First-principles data

[AMSET without the carriers' screening of phonons (r²SCAN's bands fitted to HSE06's, with spin-orbit coupling)] ordered KIn0.5Ga0.5Sn2 (Cc), temperature: 600, bands: hse06, carriers: holes, doping: 19: fraction of hole scattering due to polar phonons in the pure crystal at 600 K = 69 %, hole POP scattering rate at 600 K (undoped crystal) = 16.7 per ps, p-type Seebeck coefficient S (10¹⁹ cm⁻³, 600 K, AMSET) = 341 uV/K
[AMSET without the carriers' screening of phonons (r²SCAN's bands fitted to HSE06's, with spin-orbit coupling)] Ba3BiN (P6_3/mmc): fraction of hole scattering due to polar phonons in the pure crystal at 600 K = 99 %, thermoelectric power factor (PF) anisotropy ratio, best/worst axis, with hole doping optimized for the best axis (AMSET, T = 600 K) = 1.9, doping-optimised p-type AMSET power factor along the most favourable axis at 600 K = 6.0 μW/(cm K²), electrical conductivity σ computed with AMSET for 10¹⁹ cm⁻³ hole doping at 600 K = 48 S/cm, AMSET-calculated mobility at 600 K for a hole concentration of 10¹⁹ cm⁻³ = 30 cm2/V·s
[AMSET without the carriers' screening of phonons (r²SCAN's bands fitted to HSE06's, with spin-orbit coupling)] ReTeS (F-43m), temperature: 600, bands: hse06, carriers: holes, doping: 19: fraction of hole scattering due to polar phonons in the pure crystal at 600 K = 78 %, hole POP scattering rate at 600 K (undoped crystal) = 7.2 per ps, electrical conductivity σ computed with AMSET for 10¹⁹ cm⁻³ hole doping at 600 K = 473 S/cm, p-type Seebeck coefficient S (10¹⁹ cm⁻³, 600 K, AMSET) = 340 uV/K
[AMSET without the carriers' screening of phonons (r²SCAN's bands fitted to HSE06's, with spin-orbit coupling)] AuGa5Te8 (P-42m), temperature: 600, bands: hse06, carriers: holes, doping: 19: fraction of hole scattering due to polar phonons in the pure crystal at 600 K = 81 %, hole POP scattering rate at 600 K (undoped crystal) = 77.3 per ps, electrical conductivity σ computed with AMSET for 10¹⁹ cm⁻³ hole doping at 600 K = 35 S/cm, p-type Seebeck coefficient S (10¹⁹ cm⁻³, 600 K, AMSET) = 400 uV/K
[AMSET without the carriers' screening of phonons (r²SCAN's bands fitted to HSE06's, with spin-orbit coupling)] Ag3NSeO3 (R3c): fraction of hole scattering due to polar phonons in the pure crystal at 600 K = 90 %, thermoelectric power factor (PF) anisotropy ratio, best/worst axis, with hole doping optimized for the best axis (AMSET, T = 600 K) = 1.9, doping-optimised p-type AMSET power factor along the most favourable axis at 600 K = 5.4 μW/(cm K²), electrical conductivity σ computed with AMSET for 10¹⁹ cm⁻³ hole doping at 600 K = 2 S/cm, AMSET-calculated mobility at 600 K for a hole concentration of 10¹⁹ cm⁻³ = 1 cm2/V·s
[AMSET without the carriers' screening of phonons (r²SCAN's bands fitted to HSE06's, with spin-orbit coupling)] CuAu3Ga2Al2Te8 (P-4): fraction of hole scattering due to polar phonons in the pure crystal at 600 K = 96 %, thermoelectric power factor (PF) anisotropy ratio, best/worst axis, with hole doping optimized for the best axis (AMSET, T = 600 K) = 1.2, doping-optimised p-type AMSET power factor along the most favourable axis at 600 K = 17.6 μW/(cm K²), electrical conductivity σ computed with AMSET for 10¹⁹ cm⁻³ hole doping at 600 K = 70 S/cm, AMSET-calculated mobility at 600 K for a hole concentration of 10¹⁹ cm⁻³ = 44 cm2/V·s
[AMSET without the carriers' screening of phonons (r²SCAN's bands fitted to HSE06's, with spin-orbit coupling)] Ba2AuP (Cmcm): fraction of hole scattering due to polar phonons in the pure crystal at 600 K = 97 %, thermoelectric power factor (PF) anisotropy ratio, best/worst axis, with hole doping optimized for the best axis (AMSET, T = 600 K) = 2.6, doping-optimised p-type AMSET power factor along the most favourable axis at 600 K = 30.1 μW/(cm K²), electrical conductivity σ computed with AMSET for 10¹⁹ cm⁻³ hole doping at 600 K = 77 S/cm, AMSET-calculated mobility at 600 K for a hole concentration of 10¹⁹ cm⁻³ = 48 cm2/V·s
[AMSET without the carriers' screening of phonons (r²SCAN's bands fitted to HSE06's, with spin-orbit coupling)] ZnPbP8 (P4/nmm), temperature: 600, bands: hse06, carriers: holes, doping: 19: fraction of hole scattering due to polar phonons in the pure crystal at 600 K = 88 %, hole POP scattering rate at 600 K (undoped crystal) = 88.2 per ps, electrical conductivity σ computed with AMSET for 10¹⁹ cm⁻³ hole doping at 600 K = 57 S/cm, p-type Seebeck coefficient S (10¹⁹ cm⁻³, 600 K, AMSET) = 410 uV/K
[AMSET without the carriers' screening of phonons (r²SCAN's bands fitted to HSE06's, with spin-orbit coupling)] Cu2MgO4 (I41/amd): fraction of hole scattering due to polar phonons in the pure crystal at 600 K = 94 %, thermoelectric power factor (PF) anisotropy ratio, best/worst axis, with hole doping optimized for the best axis (AMSET, T = 600 K) = 4.1, doping-optimised p-type AMSET power factor along the most favourable axis at 600 K = 13.9 μW/(cm K²), electrical conductivity σ computed with AMSET for 10¹⁹ cm⁻³ hole doping at 600 K = 2 S/cm, AMSET-calculated mobility at 600 K for a hole concentration of 10¹⁹ cm⁻³ = 1 cm2/V·s
[AMSET without the carriers' screening of phonons (r²SCAN's bands fitted to HSE06's, with spin-orbit coupling)] CuAu-ordered copper indium disulfide: fraction of hole scattering due to polar phonons in the pure crystal at 600 K = 94 %, thermoelectric power factor (PF) anisotropy ratio, best/worst axis, with hole doping optimized for the best axis (AMSET, T = 600 K) = 1.3, doping-optimised p-type AMSET power factor along the most favourable axis at 600 K = 33.3 μW/(cm K²), electrical conductivity σ computed with AMSET for 10¹⁹ cm⁻³ hole doping at 600 K = 22 S/cm, AMSET-calculated mobility at 600 K for a hole concentration of 10¹⁹ cm⁻³ = 14 cm2/V·s
[AMSET without the carriers' screening of phonons (r²SCAN's bands fitted to HSE06's, with spin-orbit coupling)] MgCd4Se5 (I-4): fraction of hole scattering due to polar phonons in the pure crystal at 600 K = 95 %, thermoelectric power factor (PF) anisotropy ratio, best/worst axis, with hole doping optimized for the best axis (AMSET, T = 600 K) = 1.1, doping-optimised p-type AMSET power factor along the most favourable axis at 600 K = 8.4 μW/(cm K²), electrical conductivity σ computed with AMSET for 10¹⁹ cm⁻³ hole doping at 600 K = 13 S/cm, AMSET-calculated mobility at 600 K for a hole concentration of 10¹⁹ cm⁻³ = 8 cm2/V·s
[AMSET without the carriers' screening of phonons (r²SCAN's bands fitted to HSE06's, with spin-orbit coupling)] NbRe5Te8 (P1), temperature: 600, bands: hse06, carriers: holes, doping: 19: fraction of hole scattering due to polar phonons in the pure crystal at 600 K = 63 %, hole POP scattering rate at 600 K (undoped crystal) = 8.7 per ps, p-type Seebeck coefficient S (10¹⁹ cm⁻³, 600 K, AMSET) = 373 uV/K
[AMSET without the carriers' screening of phonons (r²SCAN's bands fitted to HSE06's, with spin-orbit coupling)] Cu2HgSiTe2S2 (C2): fraction of hole scattering due to polar phonons in the pure crystal at 600 K = 96 %, thermoelectric power factor (PF) anisotropy ratio, best/worst axis, with hole doping optimized for the best axis (AMSET, T = 600 K) = 2.1, doping-optimised p-type AMSET power factor along the most favourable axis at 600 K = 28.4 μW/(cm K²), electrical conductivity σ computed with AMSET for 10¹⁹ cm⁻³ hole doping at 600 K = 73 S/cm, AMSET-calculated mobility at 600 K for a hole concentration of 10¹⁹ cm⁻³ = 45 cm2/V·s
[AMSET without the carriers' screening of phonons (r²SCAN's bands fitted to HSE06's, with spin-orbit coupling)] ordered Mg0.5Zn0.5Sb2 (F222), temperature: 600, bands: hse06, carriers: holes, doping: 19: fraction of hole scattering due to polar phonons in the pure crystal at 600 K = 83 %, hole POP scattering rate at 600 K (undoped crystal) = 30.9 per ps, electrical conductivity σ computed with AMSET for 10¹⁹ cm⁻³ hole doping at 600 K = 201 S/cm, p-type Seebeck coefficient S (10¹⁹ cm⁻³, 600 K, AMSET) = 355 uV/K
[AMSET without the carriers' screening of phonons (r²SCAN's bands fitted to HSE06's, with spin-orbit coupling)] In3AsSe6 (P-1): fraction of hole scattering due to polar phonons in the pure crystal at 600 K = 94 %, thermoelectric power factor (PF) anisotropy ratio, best/worst axis, with hole doping optimized for the best axis (AMSET, T = 600 K) = 11.3, doping-optimised p-type AMSET power factor along the most favourable axis at 600 K = 10.8 μW/(cm K²), electrical conductivity σ computed with AMSET for 10¹⁹ cm⁻³ hole doping at 600 K = 12 S/cm, AMSET-calculated mobility at 600 K for a hole concentration of 10¹⁹ cm⁻³ = 8 cm2/V·s
[AMSET without the carriers' screening of phonons (r²SCAN's bands fitted to HSE06's, with spin-orbit coupling)] HfI2 (P63/mmc), temperature: 600, bands: hse06, carriers: holes, doping: 19: fraction of hole scattering due to polar phonons in the pure crystal at 600 K = 67 %, hole POP scattering rate at 600 K (undoped crystal) = 1.7 per ps, p-type Seebeck coefficient S (10¹⁹ cm⁻³, 600 K, AMSET) = 364 uV/K
[AMSET without the carriers' screening of phonons (r²SCAN's bands fitted to HSE06's, with spin-orbit coupling)] BaAu2SnS4 (I222): fraction of hole scattering due to polar phonons in the pure crystal at 600 K = 91 %, thermoelectric power factor (PF) anisotropy ratio, best/worst axis, with hole doping optimized for the best axis (AMSET, T = 600 K) = 2.6, doping-optimised p-type AMSET power factor along the most favourable axis at 600 K = 4.4 μW/(cm K²), electrical conductivity σ computed with AMSET for 10¹⁹ cm⁻³ hole doping at 600 K = 14 S/cm, AMSET-calculated mobility at 600 K for a hole concentration of 10¹⁹ cm⁻³ = 9 cm2/V·s